DFT results

r2SCAN meta-GGA run on Sc-substituted polar orthorhombic HfO2 with Sc on 12.5% of cation sites and 3.12% of the O sites vacant to compensate it, (111) film at 0% biaxial strain, one quasi-random Hf28Sc4O62 cell, single domain, axis 1 the long one and 3 along the polarization as counted from fluorite (remark: not checked against measurements) finished: elastic constant C44 = 80 GPa, elastic constant C55 = 73 GPa, elastic constant C66 = 110 GPa
DFT-LDA run on polar o-Hf0.5Zr0.5O2 with 6.25% of the cations replaced by Ti, (001) film at -1% biaxial strain, one quasi-random Hf15Zr15Ti2O64 cell, single domain, axis 1 the long one and 3 along the polarization as counted from fluorite (remark: not checked against measurements) finished: elastic constant C44 = 91 GPa, elastic constant C55 = 100 GPa, elastic constant C66 = 145 GPa